{"formula": "AlN (aluminum nitride)", "sg": "P63mc, hexagonal", "case": "ordered alloy with yttrium at a site fraction x = 1/6 on the aluminum sublattice, B4 parent lattice, cell formula Al5YN6, cell symmetry P31m, total charge 0, shear plane (10-10), shear direction [-12-10], all other stresses zero", "xc": "r²SCAN", "distance between the Al-N neighbours that the load stretches most (at 17.5% shear strain) [Å]": 1.922, "distance between the Al-N neighbours that the load stretches most (at 21% shear strain) [Å]": 1.942, "distance between the Al-N neighbours that the load stretches most (at 24.5% shear strain) [Å]": 1.962, "distance between the Al-N neighbours that the load stretches most (at 28% shear strain) [Å]": 1.984, "distance between the Al-N neighbours that the load stretches most (at 31.5% shear strain) [Å]": 2.006}